At the r2SCAN+rVV10 level, the (001) surface plane of SbSe3Te in P21/m, no. 11 (remark: perhaps lowered by a distortion) shows a specific surface energy of 0.17 J/m^2.
At the r2SCAN+rVV10 level, the (001) surface plane of Au3HoN20O56 in P-1, no. 2 shows a specific surface energy of 0.23 J/m^2.
According to r2SCAN+rVV10, AgBr6GdNa2 in C2, no. 5 has a density ρ of 4.45 g cm⁻³, an energy relative to competing phases of 19 meV atom⁻¹ and a cohesive energy of 3.49 eV atom⁻¹.
According to r²SCAN, CCaMn in P42/nnm, no. 134 has a net spin moment of 0.00 μ_B/atom.